Computed values

RbNa3O2 in P4/nmm was studied in HSE06, where its calculated band gap equals 3.14 eV. Within r2SCAN, titanium(IV) nitride in C2/m is found to have an energy of formation of -1.62 eV per atom. TlBiOF2 in Pnma was studied in r2SCAN+rVV10, where its density equals 8.71 g/cm³, its energy above competing phases equals 78 meV/atom and its cohesive energy equals 3.79 eV/atom. Be2SiC2 in P42/nmc was studied in PBE, where its density equals 2.81 g/cm³ and its cohesive energy equals 5.59 eV/atom. NaAgHg2F6 in R3 was studied in r2SCAN, where its highest sound speed in any direction equals 3.52 km/s. Within PBE, LaReSi in P4/nmm is found to have a calculated band gap of 0.00 eV. KMgO6(O2) in I-4c2 was studied in r2SCAN, where its largest atomic moment equals 0.29 μB, its magnetisation equals 0.08 T and its lead of parallel spins over the best other order equals -6 meV per magnetic atom. Zn2MnO4 in Imma was studied in PBE, where its volume equals 10.7 Å³ per atom.